Calculated properties

r2SCAN+rVV10 run on single H2S molecule on freestanding graphene with a pore formed by removing one six-carbon ring and capping each of the 6 edge atoms with one H, at the saddle point for passage through the sheet finished: pore expansion (mean in-plane displacement of the nearest atoms away from the guest) = 0.16 Å
r2SCAN+rVV10 run on individual Ne atom on an unsupported graphene layer without defects, at the saddle point for passage through the sheet (remark: bonds of the sheet break open) finished: pore expansion (mean in-plane displacement of the nearest atoms away from the guest) = 0.41 Å
r2SCAN+rVV10 run on single Kr atom on free-standing monolayer hexagonal BN with a one-ring nanopore of six missing atoms, rimmed by 6 atoms each with one H, at the saddle point for passage through the sheet finished: pore expansion, average in-plane shift of the nearest B atoms away from the guest = 0.12 Å